Calculated properties

According to TASK, near-interface oxygen vacancy in a-HfO2/a-InGa3Zn2O8 (2.0 Å from interface 1 in a-HfO2, coordinated by 3 Hf and 1 Zn) (remark: one site in one model; shallow levels aren't counted; includes a wider rearrangement of the stack; a lower structure may be missing) has a thermodynamically stable charge state for all Fermi levels in the gap of amorphous InGa3Zn2O8 of 2 e.